Computed values

* CaRb₂I₃Cl [Immm]: r2SCAN meta-GGA density ρ 3.388 g/cm^3, ⟨dNN⟩ 3.136 angstrom, unit-cell edge length a 5.323 angstrom, cell length b 6.088 angstrom, lattice constant c 18.97 angstrom, average of the 2 shortest interatomic distances from the Ca site 2.662 angstrom
* GaInSc₂N₄ [R3m]: r2SCAN meta-GGA density ρ 6.131 g/cm^3, ⟨dNN⟩ 2.217 angstrom, unit-cell edge length a 3.174 angstrom, lattice constant c 30.78 angstrom, average of the 6 shortest interatomic distances from the Ga site 2.175 angstrom
* Cd₃Se₂S [Cmc2₁]: r2SCAN meta-GGA density ρ 5.276 g/cm^3, ⟨dNN⟩ 2.583 angstrom, unit-cell edge length a 12.85 angstrom, cell length b 7.411 angstrom, lattice constant c 6.971 angstrom, mean S–neighbor distance (4 nearest neighbors) 2.549 angstrom
* CdInCsBr₆ [P312]: HSE06 hybrid DFT density ρ 3.861 g/cm^3, ⟨dNN⟩ 2.815 angstrom, unit-cell edge length a 7.122 angstrom, lattice constant c 8.220 angstrom, average of the 6 shortest interatomic distances from the In site 2.697 angstrom
* W₃FeV₄ [Im3̄m]: r2SCAN meta-GGA density ρ 12.22 g/cm^3, ⟨dNN⟩ 2.615 angstrom, unit-cell edge length a 6.040 angstrom, mean W–neighbor distance (8 nearest neighbors) 2.615 angstrom, mean Fe–neighbor distance (8 nearest neighbors) 2.615 angstrom
* Y₂SrP [R3̄m]: r2SCAN meta-GGA density ρ 3.612 g/cm^3, ⟨dNN⟩ 3.061 angstrom, unit-cell edge length a 3.981 angstrom, lattice constant c 29.78 angstrom, average of the 12 shortest interatomic distances from the Sr site 4.062 angstrom
* Ga₂InAlN₃As [Cm]: HSE06 hybrid DFT density ρ 5.733 g/cm^3, ⟨dNN⟩ 2.017 angstrom, unit-cell edge length a 6.961 angstrom, cell length b 6.980 angstrom, lattice constant c 5.789 angstrom, conventional unit cell angle β 124.9 deg
* Sr₄Sb₂O [I4mm]: DFT (PBEsol) density ρ 4.869 g/cm^3, ⟨dNN⟩ 2.837 angstrom, unit-cell edge length a 4.918 angstrom, lattice constant c 17.20 angstrom, average of the 9 shortest interatomic distances from the Sb site 3.451 angstrom
* Pt₅V₃ [Amm2]: r2SCAN meta-GGA density ρ 16.35 g/cm^3, ⟨dNN⟩ 2.672 angstrom, unit-cell edge length a 4.418 angstrom, cell length b 5.433 angstrom, lattice constant c 9.550 angstrom, average of the 12 shortest interatomic distances from the Pt site 2.730 angstrom
* TaGeAs [I4mm]: r2SCAN meta-GGA density ρ 11.15 g/cm^3, ⟨dNN⟩ 2.734 angstrom, unit-cell edge length a 3.396 angstrom, lattice constant c 8.482 angstrom, average of the 10 shortest interatomic distances from the Ta site 2.785 angstrom
* AlInB₂Sb₄ [Pmm2]: r2SCAN meta-GGA density ρ 5.465 g/cm^3, ⟨dNN⟩ 2.454 angstrom, unit-cell edge length a 4.044 angstrom, cell length b 8.103 angstrom, lattice constant c 6.031 angstrom, mean Sb–neighbor distance (2 nearest neighbors) 2.380 angstrom
* Cs3NbSe3Te [R3m]: r2SCAN meta-GGA density ρ 4.182 g/cm^3, ⟨dNN⟩ 2.892 angstrom, unit-cell edge length a 11.63 angstrom, lattice constant c 8.704 angstrom, mean Cs–neighbor distance (13 nearest neighbors) 4.157 angstrom
* CoPt4 [I4/m]: r2SCAN meta-GGA density ρ 19.00 g/cm^3, ⟨dNN⟩ 2.718 angstrom, unit-cell edge length a 6.136 angstrom, lattice constant c 3.897 angstrom, average of the 12 shortest interatomic distances from the Co site 2.741 angstrom
* ScCsTe₂ [Ama2]: DFT (PBEsol) density ρ 3.786 g/cm^3, ⟨dNN⟩ 3.029 angstrom, unit-cell edge length a 6.979 angstrom, cell length b 14.17 angstrom, lattice constant c 7.682 angstrom, average of the 4 shortest interatomic distances from the Sc site 2.762 angstrom
* Zn₄Mg₂SeS₄Te [P3]: r2SCAN meta-GGA density ρ 3.961 g/cm^3, ⟨dNN⟩ 2.393 angstrom, unit-cell edge length a 6.945 angstrom, lattice constant c 6.472 angstrom, mean S–neighbor distance (4 nearest neighbors) 2.389 angstrom, mean Se–neighbor distance (4 nearest neighbors) 2.487 angstrom
* CuSrSi [P6̄m2]: r2SCAN meta-GGA density ρ 4.390 g/cm^3, ⟨dNN⟩ 2.680 angstrom, unit-cell edge length a 4.079 angstrom, lattice constant c 4.705 angstrom, average of the 3 shortest interatomic distances from the Cu site 2.355 angstrom